{"compound": "orthorhombic GdSI", "space_group": "Pmmn", "system": "isolated sheet, 1 layer", "method": "rVV10", "directional harmonic mean hole mass ⟨1/m_h*⟩⁻¹ [m₀]": 0.429, "maximum site-projected spin moment [μB]": 6.927}
{"compound": "MnTiF6", "space_group": "Fm-3m", "method": "r2SCAN", "remark": "doubtful", "directional harmonic mean hole mass ⟨1/m_h*⟩⁻¹ [m₀]": 1.520}
{"compound": "monoclinic Rb2BaCd2Se2S2", "space_group": "Cm", "method": "r2SCAN", "remark": "doubtful", "directional harmonic mean hole mass ⟨1/m_h*⟩⁻¹ [m₀]": 1.090}
{"compound": "trigonal barium tantalum niobium oxide (Ba5TaNb3O15)", "space_group": "P3m1", "method": "PBEsol", "remark": "doubtful", "directional harmonic mean hole mass ⟨1/m_h*⟩⁻¹ [m₀]": 1.471}
{"compound": "monoclinic rubidium potassium bismuth oxide (RbKBi2O4)", "space_group": "C2", "method": "r2SCAN", "directional harmonic mean hole mass ⟨1/m_h*⟩⁻¹ [m₀]": 1.416}
{"compound": "GeHfO3", "space_group": "R3m", "method": "PBEsol", "directional harmonic mean hole mass ⟨1/m_h*⟩⁻¹ [m₀]": 1.388, "isotropic shear modulus μ (Hill approximation) [GPa]": 46.24, "Hill Young's modulus E_H [GPa]": 123.5, "C11 [GPa]": 246.2, "C12 [GPa]": 139.9}
{"compound": "monoclinic Hg2Al7InSb8Te2", "space_group": "Pm", "method": "PBEsol", "directional harmonic mean hole mass ⟨1/m_h*⟩⁻¹ [m₀]": 0.128, "ΔH_mix relative to HgIn4Sb4Te (R3m) and HgAl4Sb4Te (R3m) [meV atom⁻¹]": 1.501}
{"compound": "monoclinic WMoSSe3", "space_group": "P21/m", "system": "isolated sheet, 4 layers", "method": "r2SCAN+D3(BJ)", "directional harmonic mean hole mass ⟨1/m_h*⟩⁻¹ [m₀]": 0.852}